First-principles data

freestanding Hf0.5Zr0.5O2 membrane with (101) faces and 6 cation layers, derived from the tetragonal P42/nmc polymorph, indexed on a 3.6 × 3.6 × 5.2 Å cell, Hf and Zr in alternate planes, bare, doped with 1 Sr for Hf and 1 O vacancy per 45 Å² cell, dopants in the second cation layer | one-shot HSE06 on r2SCAN+rVV10 orbitals and geometries (remark: not checked against measurements; the doped film is only metastable) | energy of solution of rock-salt SrO with formation of monoclinic HfO2 -1.005 eV per Sr
a free-standing (100) film of 6 cation layers cut from polar orthorhombic (Pca21) ZrO2, polar axis c, 1×2 cell, bare, doped with 1 Sr for Zr and 1 O vacancy per 51 Å² cell, dopants in the middle layers | PBEsol on r2SCAN+rVV10 geometries (remark: not checked against measurements; the doped film is only metastable) | energy of solution of rock-salt SrO with formation of monoclinic ZrO2 1.064 eV per Sr | magnitude of the dopant-induced change in the vacuum potential step across the slab 0.46 eV